With GGA-PBEsol, we obtain for InGaSTe (space group Ima2) a lowest optical phonon at the zone centre (negative if imaginary) of -54.40 cm⁻¹.
With HSE, we obtain for Cu4PdSn (space group C2) a lowest optical phonon at the zone centre (negative if imaginary) of 81.92 cm⁻¹.
With vdW-DF-cx, we obtain for Cd2Pb (space group Fm-3m) (on the lattice of Mg2Pb) a lowest optical phonon at the zone centre (negative if imaginary) of 103.0 cm⁻¹.
With MACE-MPA-0 (machine-learned potential), we obtain for CrAu2 (space group Pnma) (remark: not the ground state) a lowest optical phonon at the zone centre (negative if imaginary) of 46.52 cm⁻¹.
With GGA-PBEsol, we obtain for TaSiC2 (space group P-4m2) a lowest optical phonon at the zone centre (negative if imaginary) of 186.1 cm⁻¹.
With SevenNet-l3i5 (machine-learned potential), we obtain for Ag3Cu3Al (space group R3m) a lowest optical phonon at the zone centre (negative if imaginary) of 37.60 cm⁻¹.
Calculations on CdSbP (space group C2) with PET-OMat-S (machine-learned potential) yield a lowest optical phonon at the zone centre (negative if imaginary) of 45.87 cm⁻¹.
Calculations on AcCuTeO6 (space group P312) with SevenNet-l3i5 (machine-learned potential) yield a lowest optical phonon at the zone centre (negative if imaginary) of 96.50 cm⁻¹.
With SevenNet-0 (machine-learned potential), we obtain for Sc6IrCo5 (space group Cmmm) a lowest optical phonon at the zone centre (negative if imaginary) of 54.07 cm⁻¹.
With GGA-PBEsol, we obtain for GaAlBSb3 (space group Cm) a lowest optical phonon at the zone centre (negative if imaginary) of 53.23 cm⁻¹.
With GGA-PBEsol, we obtain for Ru2FeAl (space group Fm-3m) (remark: not the ground state) a lowest optical phonon at the zone centre (negative if imaginary) of 207.7 cm⁻¹.
Calculations on Ga2AlPSe3 (space group Cm) with PET-MAD-S 1.6 (machine-learned potential) yield a lowest optical phonon at the zone centre (negative if imaginary) of 54.71 cm⁻¹.
With GGA-PBEsol, we obtain for Pt4P2O9 (space group Pnma) a lowest optical phonon at the zone centre (negative if imaginary) of 17.50 cm⁻¹.
With PET-MAD-S 1.6 (machine-learned potential), we obtain for ScIn2BN4 (space group R3m) a lowest optical phonon at the zone centre (negative if imaginary) of -294.9 cm⁻¹.
With PET-OMat-S (machine-learned potential), we obtain for Co2Hf3Si4 (space group C2/m) a lowest optical phonon at the zone centre (negative if imaginary) of 67.18 cm⁻¹.
Calculations on Sn3Ge2C7 (space group P3m1) with PET-OMat-S (machine-learned potential) yield a lowest optical phonon at the zone centre (negative if imaginary) of 30.80 cm⁻¹.
With SevenNet-l3i5 (machine-learned potential), we obtain for RbKSc2P2O (space group I4mm) a lowest optical phonon at the zone centre (negative if imaginary) of 66.75 cm⁻¹.
With PET-OMat-S (machine-learned potential), we obtain for CeRuFe (space group Imma) a lowest optical phonon at the zone centre (negative if imaginary) of 86.20 cm⁻¹.
With r2SCAN+D3(BJ), we obtain for C2H5Cl (space group P21/c) (at 2 GPa) a lowest optical phonon at the zone centre (negative if imaginary) of 44.49 cm⁻¹.
Calculations on LaAuCu2 (space group Cmcm) with SevenNet-l3i5 (machine-learned potential) yield a lowest optical phonon at the zone centre (negative if imaginary) of 61.13 cm⁻¹.
Calculations on NaBiCl6 (space group R-3m) with PET-OMat-S (machine-learned potential) yield a lowest optical phonon at the zone centre (negative if imaginary) of -66.27 cm⁻¹.
Calculations on Rh3Co2 (space group Cmmm) with r²SCAN (remark: doubtful) yield a lowest optical phonon at the zone centre (negative if imaginary) of 91.76 cm⁻¹.
Calculations on Mn3FeAl4 (space group P4/mmm) with GGA-PBEsol yield a lowest optical phonon at the zone centre (negative if imaginary) of 128.6 cm⁻¹.
Calculations on VNiCoGa (space group F-43m) with SevenNet-l3i5 (machine-learned potential) yield a lowest optical phonon at the zone centre (negative if imaginary) of 79.54 cm⁻¹.
Calculations on Sn2N2BrI (space group Pmm2) with rev-vdW-DF2 yield a lowest optical phonon at the zone centre (negative if imaginary) of 43.07 cm⁻¹.
With MACE-MPA-0 (machine-learned potential), we obtain for layered lithium chromite (space group R-3m) (+1.6% uniaxial strain along [0001]) (remark: not the ground state) a lowest optical phonon at the zone centre (negative if imaginary) of 141.2 cm⁻¹.
Calculations on Ga2B2N3Sb (space group R3m) with PET-OMAD-S (machine-learned potential) yield a lowest optical phonon at the zone centre (negative if imaginary) of 47.39 cm⁻¹.
With EAM (force field), we obtain for TaAg2Al5 (space group I4/mmm) a lowest optical phonon at the zone centre (negative if imaginary) of 62.77 cm⁻¹.
Calculations on Fe6Pt3PdNi2 (space group P4/mmm) with SevenNet-0 (machine-learned potential) yield a lowest optical phonon at the zone centre (negative if imaginary) of 33.55 cm⁻¹.
Calculations on HfV2In (space group P4/mmm) with PET-OMat-S (machine-learned potential) (remark: not the ground state) yield a lowest optical phonon at the zone centre (negative if imaginary) of 85.27 cm⁻¹.
Calculations on InAl3Se2Te4 (space group Imm2) with PET-OMat-S (machine-learned potential) yield a lowest optical phonon at the zone centre (negative if imaginary) of -115.9 cm⁻¹.
With EAM (force field), we obtain for PtCu6 (space group R-3) a lowest optical phonon at the zone centre (negative if imaginary) of 112.5 cm⁻¹.